Formula & Symmetry & Case & experiment & Functional & Remark & Result \\
\hline
cubic BaCl2 & Fm-3m & - & - & r²SCAN & - & calculated band gap Eg 6.1 eV \\
Ta₆Co₇ mu phase & - & - & - & r²SCAN & - & maximum local moment m_max 1.69 Bohr magnetons; magnetisation μ0M 0.00 T; unsigned degree of spin polarisation at EF 0.00 %; magnetic energy difference ΔE = E_other − EFM (lowest-energy other order) -14 meV per magnetic atom \\
cubic BaMoO₃ & - & - & - & constrained RPA (on r2SCAN's bands without spin) & - & intra-atomic exchange parameter J_cRPA for the frontier d states 0.31 eV; ratio (cost of electron transfer between two ions)/(orbital broadening by hopping) 0.68; U/W for the frontier d manifold in the constrained random-phase approximation 0.88; constrained-RPA on-site interaction U for the frontier d manifold 3.1 eV \\
orthorhombic VO(PO₄) & #63 & - & - & r2SCANh & - & calculated band gap Eg 1.6 eV \\
cubic Ho₈Ir₂₄B₅ & #221 & - & - & r²SCAN & 4f moments left out & net magnetization 0.0 μB per atom \\
monoclinic Ba₂CaY₂C₃ & #11 & - & - & r²SCAN & the magnetic order is undecided & maximum local moment m_max 0.11 Bohr magnetons; magnetisation μ0M 0.00 T; unsigned degree of spin polarisation at EF 0.00 % \\
orthorhombic SrPtAs₂O₅ & #62 & - & - & r²SCAN & - & V/N 16 Å³/atom \\
MgCo2Be8Si & R3m & - & - & r²SCAN & - & shear modulus 156 GPa; modulus of elasticity 346 GPa \\
MgBe7S8 & C2 & - & - & diffusion Monte Carlo on cohesion (with LDA's fixed nodes, against r2SCAN) & - & DMC correction to E_coh -0.16 eV/atom \\
Hf2Ag3B3 & P-3m1 & - & - & r²SCAN & - & calculated density 10.74 g/cc; energy above the convex hull of competing phases 49 meV atom⁻¹; atomisation energy per atom 5.56 eV/atom; Fermi-level density of states 0.23 per eV per atom \\
orthorhombic Ti₂TcO₆ & #58 & - & - & r²SCAN & - & bulk modulus K 238 GPa \\
monoclinic Zr₈O₃N₂ & #12 & - & - & r²SCAN & - & net magnetization 0.0 μB per atom \\
MgW2CoP4 & P-6m2 & - & - & r2SCAN+rVV10 & - & V/N 15 Å³/atom \\
orthorhombic CrNiSi & #62 & - & - & PBEsol & - & maximum local moment m_max 1.72 Bohr magnetons; magnetisation μ0M 0.00 T; unsigned degree of spin polarisation at EF 0.00 %; magnetic energy difference ΔE = E_other − EFM (lowest-energy other order) -29 meV per magnetic atom \\
orthorhombic Mg₄NiMn₃O₈ & #21 & - & - & r2SCAN+U & - & V/N 10 Å³/atom \\
BaCu2S2 & P21/c & - & BaCu2S2 (α, Pnma): band gap 2.3 eV & HSE06, with r2SCAN's spin-orbit correction & - & calculated energy gap of the cell's light-absorbing material 2.19 eV \\
rhombohedral NaNbO₃ & #161 & - & - & r²SCAN & - & shear modulus 53 GPa; modulus of elasticity 138 GPa \\
orthorhombic CaLaSc₂Ta₄O₁₂ & #47 & - & - & r2SCANh & - & V/N 13 Å³/atom \\
V6RuTl & Pm-3 & double counting: fixed, bands: r2scan, kelvin: 600 & - & r2SCAN+DMFT at 600 K with a fixed double counting, paramagnetic & - & band gap of the paramagnetic state from DMFT 0.0 eV; DMFT mass enhancement 1.30; Sommerfeld coefficient γ per formula unit from DMFT 23.4 mJ/(mol K²); largest long-lived local moment along one axis in paramagnetic DMFT 0.19 Bohr magnetons; maximum root-mean-square z component of the instantaneous local moment in DMFT 1.86 Bohr magnetons \\
delafossite CuTaN2 & R-3m & - & - & B3LYP & - & net magnetization 0.0 μB per atom \\
triclinic MnF₆ & #2 & - & - & spin-polarised G0W0@HSE06 (with PBEsol+U's spin-orbit coupling added) & - & splitting between majority- and minority-spin CBMs (HSE06-based G0W0, SOC included) 1.49 eV; G0W0(HSE06) quasiparticle gap including SOC 3.79 eV; HSE06+G0W0+SOC energy of the lowest empty d level relative to the conduction band minimum 0.00 eV \\
LiScCrAs2 & Pnma & - & - & r2SCAN+rVV10 & - & atomisation energy per atom 3.98 eV/atom \\
monoclinic AgNOF₄ & #14 & species: F2 & - & r²SCAN & - & average F₂ desorption energy for complete release 3.02 eV per molecule; total releasable F₂ content by weight 35.5 % \\
orthorhombic Li₂NbV₄Mo₇N₁₆ & #38 & double counting: following, bands: r2scan, kelvin: 600 & - & r2SCAN+DMFT at 600 K, paramagnetic & - & band gap of the paramagnetic state from DMFT 0.0 eV; maximum root-mean-square z component of the instantaneous local moment in DMFT 1.74 Bohr magnetons \\
tetragonal Al₂BiAs & #122 & - & - & r2SCAN+rVV10 & - & calculated density 5.23 g/cc; energy above the convex hull of competing phases 44 meV atom⁻¹; atomisation energy per atom 3.53 eV/atom \\
tetragonal Fe₃H & #129 & - & - & r²SCAN & - & shear modulus 63 GPa; modulus of elasticity 168 GPa \\
cubic Gd₂Nb₂O₇ & #227 & double counting: following, bands: r2scan, kelvin: 600 & - & r2SCAN+DMFT at 600 K, paramagnetic & - & band gap of the paramagnetic state from DMFT 0.0 eV; largest long-lived local moment along one axis in paramagnetic DMFT 0.40 Bohr magnetons; maximum root-mean-square z component of the instantaneous local moment in DMFT 1.43 Bohr magnetons \\
orthorhombic TiCoGe & #62 & - & - & r²SCAN & - & ΔHf -0.6 eV/atom \\
hexagonal MgO & #194 & - & MgO (Fm-3m): band gap 7.6 eV & r2SCAN+rVV10 & - & calculated band gap Eg 5.4 eV \\
tetragonal ZrFe₄P₂ & #136 & - & - & r²SCAN & - & maximum local moment m_max 2.47 Bohr magnetons; magnetisation μ0M 1.22 T; unsigned degree of spin polarisation at EF 45 %; magnetic energy difference ΔE = E_other − EFM (lowest-energy other order) 37 meV per magnetic atom \\
HfAl4GeSb & Amm2 & - & - & r²SCAN & - & V/N 21 Å³/atom \\
monoclinic HgZn₂Te₃ & #9 & - & - & r2SCAN+rVV10 & - & shear modulus 21 GPa; modulus of elasticity 54 GPa \\